DFT results

At the RPBE level, YInAl2O6 (space group R3, No. 146) (remark: doubtful: it includes the strain energy of another functional's geometry) shows a formation energy referenced to the R32 phases of InAlO3 and YAlO3 of -6.528 meV atom⁻¹.